transition-state theory on optB88-vdW//r2SCAN+rVV10 run on clean (111) surface of copper, reaction C3H7Cl2Si* → C3H7* + Cl2Si* at a full inhibitor layer of trichloro(propyl)silane (bound by Si(nPr)Cl3 → SiC3H7Cl2* + Cl*; 2.0 per nm²), slab cell with a surface area of 1.48 nm² (remark: r2SCAN+rVV10 missed its lab check on layers' densities and losses; an unconfirmed saddle; the products may lie far above their lowest places; with estimated vibrations) finished: decadic logarithm of the reverse reaction rate constant, k in s⁻¹, at 250 °C = 12.9
HSE06 on r2SCAN+rVV10 geometries run on free-standing ZrO2 slab (parent phase: non-polar orthorhombic Pbcn, orientation: (001), cation layers: 6), indexed with a = 5.0 Å, b = 5.6 Å, c = 5.2 Å, coverage of 2 H2O per 28 Å² on each surface (remark: not checked against measurements) finished: bulk energy of the parent phase with respect to monoclinic P21/c bulk = 112.1 meV per cation
HSE06 on r2SCAN geometries run on underdense amorphous InGaZnO4 of density 4.75 g/cm³, In atom (neighbours O at 2.14, 2.14, 2.15, 2.19, 2.23 and 2.48 Å; nearest metal Ga at 3.09 Å; 3.83 Å from the defect) at an O vacancy holding one H (charge 0; as H on metal; the missing O was bonded to 2 Ga and 1 Zn; nearest metals Zn at 1.7 Å, Ga at 1.7 Å, Ga at 2.7 Å, Ga at 3.6 Å and In at 3.8 Å) (remark: not checked against measurements; a learned potential made the glass; it may ionize in a larger cell; this method's Ga and In couplings were 30 to 70% too small in two measured radicals; the isotropic part lacks core polarization; this form is never the stable one in HSE06) finished: isotropic hyperfine constant A_iso of ¹¹⁵In = 161 MHz, principal ¹¹⁵In hyperfine coupling constant of least magnitude = 158 MHz, intermediate-magnitude principal value of the ¹¹⁵In hyperfine tensor = 158 MHz, ¹¹⁵In HFCC (largest-magnitude principal component) = 168 MHz
ωB97M-V/SMD//B3LYP-D4 with no outer waters run on aqueous [Ga(C3H4N2)(OH)(H2O)4]²⁺, octahedral, singlet, ligand bound by 1 ring N, protonated at ring N; ligand, in any protonation state: pyrazole finished: intrinsic atomic orbital partial charge on gallium = 1.33 e, intrinsic atomic orbital charge on the pyrazole ligand = 0.31 e, hydroxide ligand IAO charge = -0.55 e, mean IAO fragment charge per aquo ligand = 0.23 e, most positive H atomic charge (IAO) = 0.449 e
LAK on r2SCAN geometries run on a-InGaZnO (In:Ga:Zn = 2:1:1), In atom (bonded to 5 O; to 6 O without the defect; 2.29 Å from the defect) at an O vacancy (charge +2; the missing O was bonded to 2 In and 2 Zn; nearest metals Zn at 1.8 Å, Zn at 2.1 Å, In at 2.3 Å, In at 2.7 Å and Ga at 3.3 Å) (remark: such values missed their lab check, which had only other elements; a learned potential made the glass; includes a lasting rearrangement of the glass) finished: C_Q (e²qQ/h) of ¹¹⁵In = 195 MHz
harmonic transition-state theory on r2SCAN+rVV10//rev-vdW-DF2 run on elementary step COOH* + * → CO* + OH* on Ir(111) (remark: the same calculation in rev-vdW-DF2 missed its lab check on barriers) finished: base-10 logarithm of the forward reaction rate constant in s⁻¹ at 200 °C = 8.5, base-10 logarithm of the forward reaction rate constant in s⁻¹ at 300 °C = 9.4, base-10 logarithm of the forward reaction rate constant in s⁻¹ at 400 °C = 10.0, common logarithm of the rate constant of the back reaction in s⁻¹ per site, at 300 °C and unit coverages = 5.5
binary-encounter-Bethe (BEB) theory on Hartree-Fock orbitals with an ωB97M-V threshold run on gaseous InCl(NH3), name: amminechloroindium (remark: not checked against measurements) finished: Maxwellian electron-impact ionization rate coefficient at T_e = 2 eV = 5.4e-16 m³/s, Maxwellian electron-impact ionization rate coefficient at T_e = 3 eV = 3.6e-15 m³/s, Maxwellian electron-impact ionization rate coefficient at T_e = 5 eV = 1.9e-14 m³/s, Maxwellian electron-impact ionization rate coefficient at T_e = 10 eV = 8.6e-14 m³/s
r2SCAN + Boltzmann transport with a constant mean free path run on BaCu2P4 (Fddd), r2SCAN structure, axes a < b < c (remark: this method missed its lab check; the bands' parts of the mean Hall coefficient nearly cancel, so unequal scattering could change even its sign) finished: single-band carrier concentration at 295 K from the absolute value of the mean R_H = 4.12 ×10²² cm⁻³, 295 K Hall mobility per nm of MFP = 0.155 cm²/Vs
rev-vdW-DF2 run on bare TiN(100), ordered monolayer of the phosphonic acid C8H19O3P (R-PO(OH)2 → RPO3* + H2, R = octyl), 3.2 molecules per nm², 2 per cell (remark: this kind of calculation missed its lab check; such tilts were far too large) finished: avg. tail tilt vs. surface normal = 55 degrees
RPBE//r2SCAN+rVV10 run on 4H-SiC(0001), with one OH on each top Si atom, reaction O-H* + MoO2Cl2 → O-MoO2Cl* + HCl (first ligand exchange), lateral cell area of 0.98 nm² (remark: r2SCAN+rVV10 missed its lab check on barriers; a higher saddle may lie on the way; on the hexagonally stacked one of this polytype's two terraces) finished: activation energy from the adsorbed state = 1.30 eV, TS energy vs. separated reactants = 1.57 eV, reverse barrier from the adsorbed products = 0.84 eV, overall kinetic barrier for reaction and desorption (largest cumulative climb between any state and a later one) = 1.57 eV
r2SCAN+rVV10 run on Si0.5Ge0.5(100)(2×1) at 1 ML H coverage (one H on each dimer atom), reaction Ge-H* + HfCl4 → Ge-HfCl3* + HCl, slab cell with a surface area of 1.22 nm² (remark: one random arrangement of the alloy) finished: d(Hf–Ge) of the new bond in the product = 2.65 Å
r2SCAN+rVV10//rev-vdW-DF2 run on *CH2CHCCH2 + *O → *CH2CHCCH + *OH on Mo(110) (remark: the same calculation in rev-vdW-DF2 missed its lab check; a lower path, on which other bonds change too, may exist) finished: activation barrier with respect to the separately adsorbed reactants = 1.60 eV
r2SCAN+rVV10 run on wz-ZnO with a cation-site Be concentration of 8.33%, (0001) film, -3% biaxial strain, one Zn44Be4O48 SQS finished: cell volume normalized per cation site = 21.69 Å³, c/a ratio = 1.710, mean wurtzite internal parameter u = 0.3648, average in-plane stress (positive = tensile, negative = compressive) = -7.4 GPa
r2SCAN+rVV10 run on Mg/Ta co-doped rocksalt AlN with 33.3% Mg and 16.7% Ta on the cation sites, fully relaxed Al24Mg16Ta8N48 supercell, one special quasi-random structure (remark: this method missed its lab check) finished: energy relative to the wurtzite phase = 2.7 meV per formula unit
DFT (LDA) run on polar orthorhombic Pca2_1 phase of HfO2 with 12.5% of its cations replaced by Al clustered on neighbouring sites and 3.12% of its O sites vacant for charge compensation, fully relaxed (zero stress), Hf28Al4O62 supercell, single ferroelectric domain, Voigt axes 1 ∥ long lattice vector and 3 ∥ P counted from fluorite (remark: not checked against measurements) finished: d33 piezoelectric coefficient = -3.3 pm/V, d31 piezoelectric coefficient = -2.3 pm/V, d32 piezoelectric coefficient = -1.1 pm/V, d15 piezoelectric coefficient = -3.0 pm/V, d24 piezoelectric coefficient = 5.3 pm/V, film piezoelectric modulus d33,f under substrate clamping, along c = -4.31 pm/V
RPBE run on HCHO adsorbate on the clean (110) surface of tungsten, non-dissociative adsorption, θ = 0.88 nm⁻² finished: minimum O-W distance between adsorbate O and surface W = 2.09 Å
rev-vdW-DF2 run on Ru(dmbd)(CO)3 adsorbed on Ru(0001) precovered with 1.3 dmbd per nm², 1.59 nm² cell, dmbd: 2,3-dimethylbutadiene (remark: a ligand is bound by another atom than usual) finished: maximum C–O bond distance in the adsorbate = 1.25 Å
DFT-PBEsol run on interstitial F at the (101)[010] symmetric tilt grain boundary in θ-CuAl2, one solute atom per 0.92 nm² (remark: not checked against measurements; a lower structure of the clean boundary exists) finished: Rice-Wang strengthening energy per solute atom (positive = strengthening, negative = embrittling), solute in its most stable site on either fracture surface = -0.86 eV
binary-encounter-Bethe (BEB) theory on Hartree-Fock orbitals with an ωB97M-V threshold run on gaseous SnMe2I2, name: diiododimethyltin (remark: not checked against measurements) finished: total ionisation cross section σ_ion for 70 eV electrons = 19.7 Å², total ionisation cross section σ_ion for 100 eV electrons = 18.2 Å², total ionisation cross section σ_ion for 200 eV electrons = 13.4 Å², total ionisation cross section σ_ion for 500 eV electrons = 7.45 Å², total ionisation cross section σ_ion for 1000 eV electrons = 4.41 Å²
r2SCAN with half a core hole run on amorphous In-Ga-Zn oxide (In:Ga:Zn = 2:2:1), random O atom, defect-free (remark: such values missed their lab check; a learned potential made the glass) finished: center of gravity of the O K-edge absorption between 528 and 548 eV, averaged over the 7 sites with 2 In and 1 Ga nearest neighbors (1 eV broadening, calibrated against the experimental ZnO peak) = 538.51 eV, center of gravity of the O K-edge absorption between 528 and 548 eV, averaged over the 3 sites with 3 In and 1 Zn nearest neighbors (1 eV broadening, calibrated against the experimental ZnO peak) = 538.69 eV, center of gravity of the O K-edge absorption between 528 and 548 eV, averaged over the 4 sites with 1 In and 2 Ga nearest neighbors (1 eV broadening, calibrated against the experimental ZnO peak) = 538.89 eV, mean O K-edge centroid energy for O bonded to 1 In, 1 Ga and 1 Zn (6 sites, 528–548 eV window, 1 eV broadening, calibrated against the experimental ZnO peak) = 538.76 eV
DFT-HSE06 run on GaN (gallium nitride), antimony incorporated on the nitrogen sublattice, spin-polarized, total moment 1 μB at charge state +1 and 0 μB at charge state 0 (remark: from an extrapolated curve; such barriers missed their lab check, and real ones can be far lower) finished: ΔE_b for hole capture, q = 0 (classical, from potential energy curves along the configuration coordinate) = 0.15 eV
r2SCAN on HSE06 geometries run on AlN (aluminum nitride), aluminum on the nitrogen site, defect charge 0, total spin 1, approximate point group C3v finished: total spin-up minus spin-down population of the Al atoms = 1.47 electrons, total spin-up minus spin-down population of the N atoms = 0.53 electrons
DFT-PBEsol run on rock-salt SnP (remark: not checked against measurements) finished: resistivity–mean free path product, constant-λ approximation = 8.90 ×10⁻¹⁶ Ω m²
transition-state theory on ωB97M-V//r2SCAN+rVV10 run on amorphous Al2O3 with 7.2 OH per 100 Å² of surface, reaction GeH4 → GeH3* + H*, in-plane cell area 1.11 nm², pressure of the gas 10 Pa (remark: r2SCAN+rVV10 missed its lab check on sticking probabilities; includes a surface proton's move; one patch of a glass that a learned potential made; the slab has a lower form; with estimated vibrations) finished: lg(k/s⁻¹) for the reaction starting from the adsorbed state, 250 °C = -1.2
HSE06 on r2SCAN+rVV10 geometries run on tetragonal polymorph of Hf0.5Zr0.5O2 (P42/nmc) with titanium replacing 6.25% of the host cations, Hf15Zr15Ti2O64 SQS supercell, one configuration, matched to the polar phase's (111) plane at -2% biaxial strain, own lowest-energy orientation (remark: not checked against measurements; the tetragonal cell is distorted, and is tetragonal only on average) finished: calculated VBM–CBM gap (counting any defect levels) = 5.02 eV
rev-vdW-DF2 run on the reaction SiI3OC(CH3)(CHC(CH3)(O))* → SiI2OC(CH3)(CHC(CH3)(O))* + I* on Ru/Si-terminated CsCl-type RuSi(110) (remark: it probably has a faster way to split) finished: TS Si···I distance (bond cleavage) = 2.76 Å, ν‡ (magnitude of the imaginary frequency, fixed slab) = 32 cm-1, net atomic Bader charges summed over the adsorbate in the transition state = -0.94 e, zero-point vibrational energy correction to the forward reaction barrier = -0.02 eV
RPBE + transition-state theory with r2SCAN vibrations run on Hf2Si (hafnium silicide) (I4/mcm), off-stoichiometric, +0.2 at.% Hf (remark: the same calculation in r2SCAN missed its lab check on diffusion in compounds; a lower path may exist) finished: E_a of the formula-unit net-transport diffusivity (not tracer) at 300 °C, ∥ c = 2.31 eV, log10 of the mass-transport (not tracer) diffusion coefficient of whole formula units in cm²/s at 100 °C along the c axis = -34.4, log10 of the mass-transport (not tracer) diffusion coefficient of whole formula units in cm²/s at 300 °C along the c axis = -23.5, log10 of the mass-transport (not tracer) diffusion coefficient of whole formula units in cm²/s at 400 °C along the c axis = -20.5
rev-vdW-DF2 run on pristine (111) facet of Au, ordered monolayer of the thiol C11H25NS (R-SH → RS* + ½ H2, R = 11-aminoundecyl), 3.92 molecules/nm², 2 per cell (remark: this kind of calculation missed its lab check; without the metal adatoms that real thiolates bind; such tilts were far too large; without the herringbone reconstruction) finished: avg. tail tilt vs. surface normal = 46 degrees
HSE06 on r2SCAN geometries run on amorphous In-Zn-O with In:Zn = 1:3, H atom (neighbours Zn at 1.67 Å (which has 3 O), Zn at 1.71 Å (4 O); nearest O at 2.44 and 2.55 Å) at interstitial H (charge -1; as H on metal; nearest metals Zn at 1.7 Å, Zn at 1.7 Å, Zn at 2.6 Å, Zn at 2.6 Å and Zn at 2.7 Å) (remark: such values missed their lab check, which had only other elements; a learned potential made the glass; usually not the lowest form at this charge) finished: ²H QCC (C_Q) = 0.053 MHz, quadrupolar asymmetry parameter η_Q = 0.54
DFT-r2SCAN run on a-InGaZnO (In:Ga:Zn = 3:2:1), O atom (bonded to 1 In and 2 Ga at 1.83 to 2.08 Å), quenched sample no. 2, free of defects (remark: such values missed their lab check; a learned potential made the glass) finished: ¹⁷O quadrupolar coupling constant C_Q = 5.00 MHz, quadrupolar asymmetry parameter η_Q = 0.17
DFT-PBEsol run on rutile TiO2 with 1 Ti replaced by Ge in a supercell of 8 formula units, stress-free, space group C2/m, the ideal rutile cell's axes a ≤ b, single domain at 0 K and fixed strain (remark: the same calculation in r2SCAN+rVV10 missed its lab check; undoped rutile TiO2 comes out much too soft) finished: mean static relative permittivity = 161, static ε_r (E ∥ a) = 141, b-axis static k value = 141, static permittivity ε_c = 203
rev-vdW-DF2 run on Al(CH3)3 on the Al/Ni-terminated (110) surface of NiAl at an initial Cl coverage of 7.5 atoms nm⁻², lateral cell area: 0.94 nm² (remark: this method missed its lab check on clean surfaces) finished: adsorption energy E_ads (negative = bound) = -0.57 eV